Computed values

Within r2SCAN, Sn$_{4}$Ga$_{3}$PdSr$_{2}$ [No. 115] is found to have a bandwidth of hyperbolic dispersion of 0.00 eV and an interband ε$_{2}$ averaged over 800–2500 nm of 32. BaLaPdS3 [Cmcm] was studied in r²SCAN+rVV10, where its bandwidth of hyperbolic dispersion equals 0.35 eV and its interband ε$_{2}$ averaged over 800–2500 nm equals 3.8. Within r2SCAN, PdHfAs$_{2}$ [No. 129] is found to have a bandwidth of hyperbolic dispersion of 0.00 eV and an interband ε$_{2}$ averaged over 800–2500 nm of 37. Rh6Sn3B2Bi2 [P-62m] was studied in r2SCAN, where its bandwidth of hyperbolic dispersion equals 0.00 eV and its interband ε$_{2}$ averaged over 800–2500 nm equals 47. Sc$_{3}$Te$_{4}$ [No. 160] was studied in r²SCAN+rVV10, where its bandwidth of hyperbolic dispersion equals 0.22 eV and its interband ε$_{2}$ averaged over 800–2500 nm equals 6.4. Al$_{3}$Ag$_{7}$Sr$_{2}$ [No. 10] was studied in r2SCAN, where its bandwidth of hyperbolic dispersion equals 0.00 eV and its interband ε$_{2}$ averaged over 800–2500 nm equals 31. Within r2SCAN, Ga$_{3}$Rh$_{4}$MgSr$_{2}$ [No. 115] is found to have a bandwidth of hyperbolic dispersion of 0.00 eV and an interband ε$_{2}$ averaged over 800–2500 nm of 41. Within r²SCAN+U, Mn$_{2}$Ce$_{2}$RaO$_{7}$ [No. 139] is found to have a bandwidth of hyperbolic dispersion of 0.00 eV and an interband ε$_{2}$ averaged over 800–2500 nm of 4.6. ZnAg$_{2}$Sc$_{8}$ [No. 12] was studied in r2SCAN, where its bandwidth of hyperbolic dispersion equals 0.00 eV and its interband ε$_{2}$ averaged over 800–2500 nm equals 40. Sn$_{2}$AgGeTe$_{4}$ [No. 10] was studied in r²SCAN+rVV10, where its bandwidth of hyperbolic dispersion equals 0.00 eV and its interband ε$_{2}$ averaged over 800–2500 nm equals 44. Within r2SCAN, Ga$_{2}$Y$_{6}$S$_{3}$ [No. 12] is found to have a bandwidth of hyperbolic dispersion of 0.00 eV and an interband ε$_{2}$ averaged over 800–2500 nm of 23. Within r2SCAN, SnGaPt$_{2}$Sr [No. 11] is found to have a bandwidth of hyperbolic dispersion of 0.00 eV and an interband ε$_{2}$ averaged over 800–2500 nm of 38. GaSc$_{8}$S$_{4}$ [No. 87] was studied in r2SCAN, where its bandwidth of hyperbolic dispersion equals 0.00 eV and its interband ε$_{2}$ averaged over 800–2500 nm equals 34. Sn$_{4}$Pd$_{4}$Y$_{3}$ [No. 71] was studied in r2SCAN, where its bandwidth of hyperbolic dispersion equals 0.00 eV and its interband ε$_{2}$ averaged over 800–2500 nm equals 30. Mo$_{7}$Ti [No. 123] was studied in r2SCAN, where its bandwidth of hyperbolic dispersion equals 0.00 eV and its interband ε$_{2}$ averaged over 800–2500 nm equals 40. Within r2SCAN, ordered Mg$_{0.5}$Zn$_{0.5}$Al$_{2}$ [No. 36] is found to have a bandwidth of hyperbolic dispersion of 0.00 eV and an interband ε$_{2}$ averaged over 800–2500 nm of 58.